Simulation summary

Formula & Symmetry & Theory & Formation energy per atom [eV/atom] \\
\hline
BeB₂O₄ & #31 & DFT-r2SCAN & -2.62 \\